compound & system & theory & remark & activation barrier from the separately adsorbed reactants [eV] \\
\hline
hydrogen-assisted abstraction RhF$_6$* + H* → RhF$_5$* + HF* on Rh(111) precovered with 9.9 H per nm² & slab cell with a surface area of 1.01 nm² & rev-vdW-DF2 & this method missed its lab check on clean surfaces' barriers; the barrier may be too low, as DFT didn't follow the whole path; DFT didn't follow the whole path & 0.83 \\
reaction ZrCp2Cl2* + AlI2* → ZrCp2Cl* + AlClI2* on Al-terminated D023-ZrAl3(110) & - & rev-vdW-DF2 & this method missed its lab check; a lower minimum lies just before the saddle; the top lies below the separated reactants or products & -0.11 \\
Mo(acac)(ads) + H(ads) → Mo(ads) + Hacac(ads) on Mo(111) & Hacac: acetylacetone (enol), acac: acetylacetonate & rev-vdW-DF2 & this method missed its lab check; the saddle is only one stage's, and another may be higher; DFT didn't follow the whole path & 2.19 \\
the reaction Ru(hfac)2(CO)2* + O* → Ru(hfac)(CO)2* + CF3C(O)2CHC(CF3)O* on Ru(0001) precovered with 5.0 O per nm² & 1.59 nm² cell, hfac: hexafluoroacetylacetonate & RPBE//rev-vdW-DF2 & only an estimate, as no saddle converged & 1.70 \\
reaction MoF$_6$* + SiCl$_3$* → MoF$_5$* + SiCl$_3$F* on Mo/Si-terminated tetragonal MoSi$_2$(110) & - & optB88-vdW//rev-vdW-DF2 & the same calculation in rev-vdW-DF2 missed its lab check; DFT didn't follow the whole path & 0.52 \\
reaction Ir(cod)(Cp)* + O* → Ir(cod)* + cyclo[CH(O)CHCHCHCH]* on Ir(211) & cod: 1,5-cyclooctadiene & RPBE//rev-vdW-DF2 & an adsorbate's ring lies on the surface, and has nearly left its metal; the saddle is only one stage's, and another may be higher; the barrier may be far too high, as the path may not begin at the reactant's lowest pose; DFT didn't follow the whole path & 2.84 \\